Calculated properties

Formula  Space group  System  Functional  Vacuum work function [eV]
orthorhombic Y2NiGaSi5  Amm2  (110) slab, without spin polarization  r²SCAN  3.9
hexagonal Ti2PdN  P6_3/mmc  (10-10) slab  r²SCAN  4.1
cubic Ti2TcOs  Fm-3m  (210) slab  r²SCAN+rVV10  4.1
tetragonal FeCo4  I4/m  (310) slab  r²SCAN  4.8